Computed values

Calculations on Pt3NiGe2Si2 (Pm) (+1.5% shear strain between [010] and [100]) with WC yield a density of states within about 0.2 eV of the Fermi energy of 0.283 states/eV per atom.
Calculations on 3R-copper aluminum dioxide with GGA-PBE yield a me* of 0.68 m₀.
With GGA-PBE, we obtain for CoNiAl (Cm) ((001) plane strained biaxially by +1%) a unit-cell parameter a of 12.48 Å, a b of 2.812 Å, a c-axis length of 4.037 Å, a mass density of 6.802 g/cc, a mean NN distance of 2.436 Å and a shortest center-to-vertex distance in the Co coordination polyhedron of 2.417 Å.
Calculations on hcp Li (P63/mmc) with GGA-PBEsol yield a density of states within about 0.2 eV of the Fermi energy of 0.492 states/eV per atom, a VRH shear modulus G of 4.52 GPa, an isotropic Young's modulus in the Voigt–Reuss–Hill (VRH) scheme of 12.23 GPa, a stiffness matrix element C11 of 20.05 GPa, a stiffness matrix element C12 of 15.20 GPa and a stiffness matrix element C13 of 5.72 GPa. Experimentally, Li (bcc, Im-3m) has a Young's modulus of 11.7 GPa. Experimentally, Li (β (bcc, A2), Im-3m) has a shear modulus of 4.2 GPa.
Calculations on GaAl2P3 (Cmc21) (ordered Cmc21 structure with 56% unlike-atom pairs) with MS2 (remark: doubtful: it includes the strain energy of another functional's geometry) yield a relative energy vs. Cm ordering of 0.238 meV per atom.
Calculations on In7GaWSe7 (P3m1) with r2SCAN+rVV10 yield a heat of formation of -0.29 eV/atom.
With GGA-PBE, we obtain for CsCl-type VMn a density of states within about 0.4 eV of the Fermi energy of 0.504 states/eV per atom.
With BLYP, we obtain for RbBiO2 (R-3m) a me* of 0.33 m₀.
Calculations on CuCoAl (Pmmm) (in the unit cell of CuRhAl) with LDA yield a magnetization M of 0.00 Bohr magnetons per atom.
Calculations on SnSi2O6 (C222) with GLLB-SC yield a me* of 0.70 m₀.
With rSCAN, we obtain for KAlMo2O8 (P-3m1) a calculated bandgap of 4.28 eV.
With GGA-PBEsol, we obtain for WTi3C4 (R-3m) (+0.8% biaxial strain in the (10-10) plane) a mean atomic volume of 10.1 Å³/atom.
With GW (G0W0 from PBE), we obtain for Ga3AlP3As (R3m) ((11-20) plane strained biaxially by -4.5%) a calculated bandgap of 1.05 eV.
Calculations on TiPtNi2Si4 (Pm) with r²SCAN yield an average of the 16 shortest interatomic distances from the Ti site of 3.036 Å.
With GGA-PBE, we obtain for ordered Ga0.25Al0.75N (P-43m) ((001) plane strained biaxially by -2%) a lowest zone-center optical phonon frequency (negative if imaginary) of 241.8 cm-1 and a mean high-frequency relative permittivity of 4.870.
With GGA-PBEsol, we obtain for rutile SnO2 (P42/mnm) (+2% biaxial strain in the (001) plane) a unit-cell parameter a of 4.857 Å, a c-axis length of 3.164 Å, a mass density of 6.705 g/cc, a mean NN distance of 2.066 Å, a shortest center-to-vertex distance in the O coordination polyhedron of 2.066 Å and a d_max from O to its first coordination shell of 2.105 Å. In experiments on unstrained SnO2 (P42/mnm), the density is 6.95 g/cm³ (298 K). In experiments on unstrained SnO2 (rutile, P42/mnm), a = 4.74, c = 3.19 Å.